Computed values

Crystal & Symmetry & Functional & Volume [Å³/atom] \\
\hline
BiI2O2Y & #99 & r2SCAN+D3(BJ) & 24 \\